First-principles data

According to PBE, the (10-11) facet of Sn4P3 (tetratin triphosphide) [R-3m] (6.9 Å thick) has an average nearest-neighbor distance of 2.669 Å, a film thickness t from the outermost nuclear positions of 5.639 Å and a shortest interatomic distance of 2.603 Å. According to PBE, a C3HfTa2(001) slab [Immm] (4.8 Å thick) has a surface energy of 3.83 J m-2. At the PET-MAD-S 1.6 (machine-learned potential) level, a germanium-on-phosphorus substitution (Ge(P)) in AlInPSb [R3m] (sublattice concentration 1/7) shows a ΔE_sub of 1.20 eV. According to PBE, a thin film exposing the (110) face of GaBi (gallium bismide) (approximately 13 Å thick, with As on the outermost Bi sites) has a vacuum work function of 4.33 eV. At the PBE level, an AsCu2(100) slab [P4/nmm] (7.5 Å thick) shows a density of states within about 0.2 eV of the Fermi energy of 0.507 states/eV per atom. At the PBEsol level, a CuW(010) slab [Cmme] (8.2 Å thick) (remark: doubtful: it includes the strain energy of another functional's geometry) shows a surface energy of 2.47 J m-2. According to PBEsol, a Mn3Sn(0001) slab [P63/mmc] (4.2 Å thick) has an average nearest-neighbor distance of 2.542 Å, a film thickness t from the outermost nuclear positions of 2.991 Å and a shortest interatomic distance of 2.475 Å. At the LDA level, an AsBiGa2(11-20) slab [R3m] (6.3 Å thick) shows a surface energy of 0.56 J m-2. According to PBEsol+D3(BJ), the (11-20) surface of Cd2SSe [P3m1] (8.6 Å film) (remark: doubtful: it includes the strain energy of another functional's geometry) has a surface energy of 0.51 J m-2. At the PBE level, a zircon-type hafnium orthosilicate(110) slab (7.0 Å thick) shows a surface energy of 1.21 J m-2. According to PET-OMAD-S (machine-learned potential), a Si5Sn(11-20) slab [P3m1] (film thickness: 4.0 Å, termination: H) has a γ (relative to bulk and molecular H2) of 0.129 J m-2. According to PBEsol, Na2Te [Pnma] (remark: doubtful: it includes the strain energy of another functional's geometry) has a formation enthalpy of -0.88 eV/atom. In experiments on Na2Te (Fm-3m), the formation enthalpy is -84 kcal/mol (298 K).